DFT results

formula  space group  theory  result
ZnNi7Al16O32  Cm  r2SCAN+U  mass density 4.46 g/cm³; energy relative to the most stable decomposition products 51 meV atom⁻¹
Pt3Sc2Si2  Pbam, No. 55  r2SCAN meta-GGA  mass density 10.82 g/cm³; energy relative to the most stable decomposition products -35 meV atom⁻¹; cohesive energy per atom 6.19 eV per atom; N(EF) 0.17 per eV per atom
MgHgCd2Te4  I-42m  r2SCAN+rVV10  mass density 5.81 g/cm³; energy relative to the most stable decomposition products 7 meV atom⁻¹; cohesive energy per atom 2.45 eV per atom
VSr2N3  C2/c, No. 15  r2SCAN+rVV10  mass density 4.68 g/cm³; energy relative to the most stable decomposition products -207 meV atom⁻¹; cohesive energy per atom 5.28 eV per atom